Within r²SCAN, α-cesium pentaborate is found to have an a-axis hole mass mh,a of 4.3 m0 and a m*h,b of 8.9 m0.
KPaTeO₆ (P3̄1c, trigonal) was studied in r²SCAN, where its in-plane (ab) hole effective mass equals 3.4 m0 and its hole effective mass along [001] equals 16 m0.
C₂H₃ClCu₂N₄S (C2/c, monoclinic) was studied in r2SCAN+rVV10, where its hole effective mass mh* at 3° to the [101] axis equals 12 m0 and its m*h,b equals 19 m0.
AgCuPO4 (Pbca) was studied in r²SCAN, where its m*h,b equals 3.0 m0 and its a-axis hole mass mh,a equals 8.1 m0.
Within r²SCAN, Rb₂Li₂PuO₆ (R3̄m, rhombohedral) is found to have an in-plane (ab) hole effective mass of 5.2 m0 and a hole effective mass along [001] of 7.2 m0.
Y₂ZnTiO₆ (R3, rhombohedral) was studied in r²SCAN, where its in-plane (ab) hole effective mass equals 3.6 m0 and its hole effective mass along [001] equals 2.8 m0.
K6GeBr8 (R-3) was studied in r2SCAN+rVV10, where its in-plane (ab) hole effective mass equals 14 m0 and its hole effective mass along [001] equals 20 m0.
C3H8NNaO6S (P21/c) was studied in r2SCAN+rVV10, where its a-axis hole mass mh,a equals 0.83 m0 and its m*h,b equals 14 m0.
K₂UO₂Br₄ (C2/m, monoclinic) was studied in r2SCAN+rVV10, where its hole effective mass mh* at 19° to the [101] axis equals 0.79 m0 and its m*h,b equals 31 m0.
Within r²SCAN, Cs₂Cu₃ZrF₁₂ (P2₁/m, monoclinic) is found to have a m*h,b of 25 m0.
Rb₂AgNp₃S₈ (P1, triclinic) was studied in r2SCAN+rVV10, where its effective hole mass at 16 degrees from the direction perpendicular to the a–c plane equals 0.84 m0 and its hole eff. mass (2° from a) equals 1.8 m0.
Cs2MnAuBr6 (I4/mmm) was studied in r2SCAN+U+rVV10, where its in-plane (ab) hole effective mass equals 0.55 m0 and its hole effective mass along [001] equals 1.8 m0.
RbTlFeBr₄ (P2₁, monoclinic) was studied in r2SCAN+U+rVV10, where its m*h,b equals 4.6 m0, its hole eff. mass (2° from a) equals 4.8 m0 and its effective hole mass along a direction tilted 2° from the normal to the a–b plane equals 31 m0.
iron tetraphosphide (C222₁, orthorhombic) was studied in r²SCAN, where its a-axis hole mass mh,a equals 0.73 m0, its hole effective mass along [001] equals 1.1 m0 and its m*h,b equals 1.2 m0.
Within r2SCAN+rVV10, Ca2PbHgCl8 (P2/m) is found to have a hole effective mass mh* at 6° to the [101̄] axis of 0.76 m0, a m*h,b of 2.6 m0 and a hole effective mass mh* at 8° to the [101] axis of 5.6 m0.
Cs₃AuGe₄ (Pmmn, orthorhombic) was studied in r²SCAN, where its hole effective mass along [001] equals 0.20 m0 and its a-axis hole mass mh,a equals 1.4 m0.